| Compound | Space group | System | Method | Remark | Result |
|---|---|---|---|---|---|
| gas-phase ion-pair formation e⁻ + Al(vinyl)Cl → Al(vinyl)⁺ + Cl⁻ + e⁻ | - | - | ωB97M-V//ωB97X-D3(BJ) | not checked against measurements | 0 K thermochemical limit for the reaction 7.68 eV |
| Ru(acac)3 adsorbed on Ru(0001) precovered with 3.8 NH per nm² | - | 1.59 nm² cell, acac: acetylacetonate | r2SCAN+rVV10//rev-vdW-DF2 | the same calculation in rev-vdW-DF2 missed its lab check on clean surfaces | adsorption energy, with more negative values meaning stronger binding -2.74 eV; change in adsorption energy relative to the clean surface (positive = weaker binding) 1.06 eV |
| gaseous TaF5(SMe2) | - | - | PBE0-D3(BJ) | - | dipole moment of the molecule, μ 4.97 D; E(HOMO) -8.36 eV; calculated HOMO–LUMO gap 6.67 eV; zero-point vibrational energy 233.8 kJ mol⁻¹; standard molar entropy at 298 K 477 J/(mol K); harmonic frequency of the mode with the highest IR intensity 640 cm⁻¹ |
| wurtzite AlN(0001) slab between two IrAl(110) contacts held at equal potential | - | single-domain film of 8 cation layers, abrupt interfaces, CsCl-type IrAl coherently strained to the film | r2SCAN+rVV10 | not checked against measurements; the electrode is strained by up to 5.8%; sensitive to the k-mesh | out-of-plane internal field E_int in the film (positive if parallel to the polarization) 0.2 MV/cm |
| gaseous Rh(thd)(CO)⁺ | - | doublet, cation of: carbonyl(2,2,6,6-tetramethyl-3,5-heptanedionato)rhodium | ωB97X-D3(BJ) | - | zero-point energy 7.992 eV |
| added Ir atom in a-WSi2 | - | initial guess: largest voids, structure relaxed, mean across sites | r²SCAN | a learned potential made the glass | Bader partial charge of iridium at rest, not at the saddle point -1.86 e; Bader atomic volume of Ir in the relaxed resting position 21.0 Å³; m_Ir at the local minimum 0.0 μB; nearest-neighbor distance of Ir in the relaxed structure 2.35 Å |
| amorphous Al2O3 with 7.2 OH per nm² | - | reaction Mo(CO)6 → Mo(CO)5* + CO at a full inhibitor layer of bis(dimethylamino)dimethylsilane (bound by SiMe2(NMe2)2 + H* → SiC4H12N* + C2H7N; 1.8 per nm²), less one molecule per cell,, 1.11 nm² cell | rev-vdW-DF2//r2SCAN+rVV10 | not checked against measurements; an unconfirmed saddle; one patch of a glass that a learned potential made; the slab has a lower form | ΔETS (vs. separated reactants) 0.48 eV; energy barrier with respect to the adsorbed state 1.12 eV |
| an O vacancy near the interface of amorphous Al2O3 on amorphous InGaZn4O7 | - | 1.3 Å into the amorphous Al2O3 from interface 2, total charge +2, reaction: H in the O vacancy + H on a nearby anion → the vacancy + H2 | HISS + transition-state theory with a kT/h prefactor | one path at one site in one model; may include a change elsewhere in the stack; not checked against measurements | log10 of the ZPE-corrected reverse rate constant in s⁻¹ at 125 °C -1.5; log10 of the ZPE-corrected reverse rate constant in s⁻¹ at 400 °C 4.6 |
| monoclinic HfO2 | P2_1/c, no. 14 | point defect P_{Hf}, charge state +1, P relaxed off-center | r²SCAN | - | minimum phosphorus–oxygen separation within the combined coordination environment of P and its starting site 1.53 Å; k_stretch(P–O) for the O closest to P among those adjacent to it or to its initial site 30.6 eV/Å²; length of each of the 2nd through 3rd shortest P–O contacts, counting neighbors of P and of its unrelaxed position 1.55 Å; P–O bond-stretching force constant k (2nd–3rd closest O among the neighbours of P and of its original site) 26.3 eV/Å²; P–O distance (4th nearest O among the neighbors of P and of its original site) 1.59 Å; P–O stretching force constant for the 4th nearest O among the neighbors of P and of its initial site 19.9 eV/Å² |
| otherwise hydrogen-terminated Si(001) 2x1 surface | - | reaction C2H4(g) → C2H4* (addition to dangling bonds; one C atom bonds to each site) at the two atoms of one dimer (bare Ge and bare Ge), slab model with a 2.36 nm² lateral cell | transition-state theory on r2SCAN+rVV10 | this method missed its lab check on barriers | lg(r/s⁻¹) per free surface site, gas → TS, 1 Torr, 400 °C 4.2; lg(r/s⁻¹) per free surface site, gas → TS, 1 Torr, 600 °C 3.7; lg(r/s⁻¹) per free surface site, gas → TS, 1 Torr, 800 °C 3.4; lg(r/s⁻¹) per free surface site, gas → TS, 1 Torr, 1000 °C 3.3; lg(k/s⁻¹), adsorbed state → TS, at 400 °C 10.1; lg(k/s⁻¹), adsorbed state → TS, at 600 °C 10.6 |
| the reactant complex of the gas-phase protolysis AlH(CH3)2 + N2H4 → AlH(NH2NH)(CH3) + CH4 | - | singlet | r2SCAN-D4//ωB97X-D3(BJ) | not checked against measurements | enthalpy relative to the separated reactants at 298 K -114.4 kJ mol⁻¹ |
| amorphous indium gallium zinc oxide with an atomic ratio of In:Ga:Zn = 2:1:2 | - | In atom (bonded to 6 O at 2.06 to 2.38 Å), quenched sample no. 1, free of defects | r²SCAN | such values missed their lab check, which had only other elements; a learned potential made the glass | C_Q (e²qQ/h) of ¹¹⁵In -278 MHz; electric-field-gradient (EFG) asymmetry η 0.82 |
| (Sc, F)-codoped ZrO2 in the antipolar Pbca structure (6.25% cation and 3.12% anion substitution, respectively) | - | unstressed, disorder represented by a single Zr30Sc2O62F2 quasirandom cell | HSE06 on r2SCAN+rVV10 geometries | not checked against measurements | highest occupied energy level vs. that of the polar Pca2_1 polymorph, aligned on the anions -0.11 eV; CBM position referenced to the CBM of the polar Pca21 phase, using anion alignment -0.16 eV |
| wurtzite AlN with Si on 8.33% of the cation sites and C on 8.33% of the anion sites | - | stress-free, one quasi-random Al44Si4C4N44 cell | r²SCAN | not checked against measurements | lattice constant a 3.107 Å; c-axis lattice constant 4.981 Å |
| α-quartz SiO2 | - | point defect Se_{O}, optimal growth conditions for doping, Se at -0.77 eV and O at -4.53 eV on a chemical-potential scale where the pure elements are 0 | r2SCAN with HSE06 band edges | not converged with the cell's size; an unsure finite-size correction; not checked against measurements | ΔEf(q = +2) with the Fermi energy at the VBM -0.90 eV |
| TaSi2 | P6_222, no. 180 | Pt dissolved, chemical-potential range limited by precipitation of the pure elements or by vacancies forming spontaneously, without other compounds as competing phases | PBEsol on r2SCAN geometries | the same calculation in r2SCAN missed its lab check; this route is in doubt | equilibrium activation energy for diffusion by the Ta vacancy mechanism, relative to its most stable site (Ta-rich limit) 10.74 eV; equilibrium activation energy for diffusion by the Ta vacancy mechanism, relative to its most stable site (Si-rich limit) 6.90 eV |
| amorphous InGaZnO4 with a low mass density of 4.75 g cm⁻³ | - | Ga atom (bonded to 4 O; 3.98 Å from the defect) at interstitial H (charge -1; as H on metal; nearest metals Zn at 1.7 Å, In at 2.2 Å, In at 2.2 Å, Ga at 2.9 Å and In at 3.3 Å) | HSE06 on r2SCAN geometries | such values missed their lab check; a learned potential made the glass; usually not the lowest form at this charge; includes a lasting rearrangement of the glass | quadrupole interaction constant C_Q of the ⁷¹Ga nucleus 23.0 MHz |
| amorphous indium gallium zinc oxide with an atomic ratio of In:Ga:Zn = 1:2:1 | - | Zn atom (bonded to 4 O; to 5 O without the defect; 2.81 Å from the defect) at interstitial H (charge -1; as H on metal; nearest metals Ga at 1.7 Å, In at 2.1 Å, In at 2.4 Å, Zn at 2.8 Å and In at 3.0 Å) | LAK on r2SCAN geometries | such values missed their lab check; a learned potential made the glass; usually not the lowest form at this charge; includes a lasting rearrangement of the glass | nuclear quadrupole coupling constant C_Q of ⁶⁷Zn 18.5 MHz |
| gas-phase reaction Sb(NMe2)3 + HF → SbF(NMe2)2 + HNMe2 | - | - | ωB97M-V//PBE0-D3(BJ) | not checked against measurements | ΔH_298K for the reaction -69.9 kJ mol⁻¹; G(products) − G(reactants) at 298 K and 1 bar -83 kJ mol⁻¹; G(products) − G(reactants) at 500 K and 1 bar -92 kJ mol⁻¹; G(products) − G(reactants) at 700 K and 1 bar -100 kJ mol⁻¹ |
| CoSi2 (153) surface | - | fluorite-type, no reconstruction, stepped surface with (111) terraces ending in a full Si-Co-Si layer, edge termination ranked most stable by PBEsol at the midpoint of the chemical potential range, minimum coordination number 5 (on Si), 1 extra Si atom per period with respect to the crystal and its terraces | r2SCAN+rVV10 on rescaled PBEsol geometries | not checked against measurements | E_surf (chemical potentials midway between the pure elements' limits) 2.27 J/m2 |
| Mo(PF3)6 (g) + 18 HCOOH (g) = Mo (s) + 18 CO2 (g) + 6 PH3 (g) + 18 HF (g) | - | - | r2SCAN+rVV10//rev-vdW-DF2 | this method missed its lab check, putting depositions too far uphill | ZPE-uncorrected reaction energy (electronic energies only) 14.02 eV; reaction free energy ΔG(T = 200 °C, pi = 1 bar for each gas) -3.19 eV; reaction free energy ΔG(T = 300 °C, pi = 1 bar for each gas) -6.30 eV; reaction free energy ΔG(T = 400 °C, pi = 1 bar for each gas) -9.42 eV |
| Al | Fm-3m | Ga on Al's site at the 1/2⟨110⟩ edge dislocation, Burgers vector 1/2⟨110⟩, line along ⟨112⟩, glide plane (111), one defect per 9.8 Å of line | PBEsol | the same calculation in r2SCAN missed its lab check | dislocation binding energy Eb (Eb > 0 means attraction) 0.09 eV |
| bare W(110) | - | reaction [C4H11O3P]* + Ru(tmm)(CO)3 → [C4H11O3P]Ru(tmm)(CO)2* + CO (Ru(tmm)(CO)3 = tricarbonyl(trimethylenemethane)ruthenium) at a full inhibitor layer of butylphosphonic acid (bound by BuPO3H2 → PC4H10O3* + ½ H2; 5.4 per nm²), 1.48 nm² cell, gas at 10 Pa | transition-state theory on optB88-vdW//r2SCAN+rVV10 | not checked against measurements; from a constrained structure, not a true saddle; the final products' energy is unknown; with estimated vibrations | log10 of the net rate per site in s⁻¹ at 150 °C, for this reaction in the absence of competing ones -73.6; log10 of the net rate per site in s⁻¹ at 250 °C, for this reaction in the absence of competing ones -60.2; log10 of the net rate per site in s⁻¹ at 350 °C, for this reaction in the absence of competing ones -51.0 |
| gas-phase conversion of AlF3 to Al(CH3O)F2 via protonolysis by CH3OH with release of HF | - | - | collision-limit rate theory on PW6B95-D3(BJ)//ωB97X-D3(BJ) | the same calculation in ωB97M-V missed its lab check on rates; no saddle was found, and the real rate may be far lower; the pair may be trapped as a complex | log10 rate constant (upper bound, cm3 molecule-1 s-1, 100 °C, high-P limit) -14.8; log10 rate constant (upper bound, cm3 molecule-1 s-1, 200 °C, high-P limit) -13.6; log10 rate constant (upper bound, cm3 molecule-1 s-1, 300 °C, high-P limit) -12.8; log10 rate constant (upper bound, cm3 molecule-1 s-1, 400 °C, high-P limit) -12.2 |
| gas-phase dissociative ionization e⁻ + AsHMe2 → AsMe2 + H⁺ + 2 e⁻ | - | - | ωB97M-V//ωB97X-D3(BJ) | not checked against measurements | 0 K thermochemical limit for the reaction 16.48 eV |
| PbTiO3 in its perovskite form | - | (001) film at 0% biaxial strain, space group Amm2, pseudocubic axes a ≤ b, single domain at 0 K and fixed strain | LDA | the same calculation in r2SCAN+rVV10 missed its lab check; a very soft mode makes the permittivity uncertain normal to the film; functionals disagree over twofold along one direction; the cell is polar, so this may be a frozen ferroelectric's response | smallest eigenvalue of the static dielectric tensor 44.3; principal static dielectric constant ε2 (ε1 ≤ ε2 ≤ ε3) 600; static dielectric constant εs (largest principal component) 1350 |
| Si(001) with an overlayer of Al2O3 | - | Al atom (bonded to 4 O at 1.75 to 1.79 Å; 7.2 Å into the amorphous Al2O3 from the interface) in a stack | r2SCAN ΔSCF on HSE06 geometries | atoms' shifts narrowly missed their lab check; one small model of the interface; the frozen core made Al's shifts 12% off in test molecules | Al 2p chemical shift from the average binding energy in the bulk-like region of the amorphous Al2O3 -0.12 eV |
| non-crystalline Ga-Zn oxide of metal composition Ga:Zn = 2:1 | - | O atom (bonded to 2 Ga at 1.82 to 1.83 Å), quenched sample no. 2, free of defects | HSE06 on r2SCAN geometries | such values missed their lab check; a learned potential made the glass | NQCC C_Q for ¹⁷O 5.71 MHz |
| Al in fcc Ir (at the Σ3 (112)[1-10] STGB) | - | substitutional at Ir site, 1.38 solute atoms/nm² | r2SCAN + Landauer transport | this method missed its lab check on pure metals' clean boundaries; may not be converged | change in specific resistance relative to the clean grain boundary 0.077 fΩ m²; RA product 0.652 fΩ m²; mean probability of electron backscattering at the interface 56.5 %; G/A (Landauer) 0.8667 ×10¹⁵ S/m² |
| clean molybdenum (110) versus OH-terminated amorphous SiO2 (4.1 OH/nm²) | - | initial uptake of bis(tert-butylimido)bis(dimethylamido)molybdenum after the inhibitor pyridine (100 Pa; a full layer wherever it stays), precursor pressure of 10 Pa | transition-state theory on r2SCAN+rVV10 (no better than guessing on published processes) | this method missed its lab check on sticking probabilities; first steps on ideal surfaces, not a film's selectivity; one patch of a glass that a learned potential made; the slab has a lower form; this approach missed its lab check on selectivity; uptake on Mo(110) may be too low; uptake on SiO2 may be too high | log10 of the ratio of the uptake rate on Mo(110) to that on SiO2 at 150 °C -55.7; log10 of the ratio of the uptake rate on Mo(110) to that on SiO2 at 250 °C -47.2; log10 of the ratio of the uptake rate on Mo(110) to that on SiO2 at 350 °C -41.4 |
| adsorbate-free Ru(0001) versus β-phase Si3N4(0001) with coverages of 6.0 OH nm⁻² and 6.0 NH nm⁻² | - | initial uptake of bis(ethylcyclopentadienyl)ruthenium with no inhibitor, precursor pressure of 10 Pa | transition-state theory on r2SCAN+rVV10 (no better than guessing on published processes) | this method missed its lab check on sticking probabilities; first steps on ideal surfaces, not a film's selectivity; the slab has a lower form; this approach missed its lab check on selectivity; uptake on Ru(0001) may be too high | log10 of the uptake rate ratio, Ru(0001) versus hydroxyl-terminated Si3N4, 150 °C 23.1; log10 of the uptake rate ratio, Ru(0001) versus hydroxyl-terminated Si3N4, 250 °C 18.5; log10 of the uptake rate ratio, Ru(0001) versus hydroxyl-terminated Si3N4, 350 °C 15.3 |
| gaseous InH2(OH) | - | name: dihydrido(hydroxo)indium | ωB97M-V without VV10//ωB97X-D3(BJ) | - | permanent dipole moment (PDM) 1.91 D |